RbNbSe2 in Pnma; r²SCAN+rVV10; crystal density 4.96 g/cm³; decomposition energy (negative if stable) 51 meV atom⁻¹; E_coh per atom 4.40 eV per atom
W31N48 in P-31m; BEEF-vdW; formation enthalpy -0.3 eV per atom